Calculated properties

1. calcite-type ScBO3: G₀W₀@r2SCAN smallest direct energy gap from single-shot GW with r²SCAN orbitals and eigenvalues 7.60 eV, minimum direct gap minus fundamental gap from G0W0 on top of r2SCAN 0.00 eV
2. Rb2Th2Te5 (space group Cmce): r2SCAN+rVV10 total magnetic moment per atom 0.00 μB/atom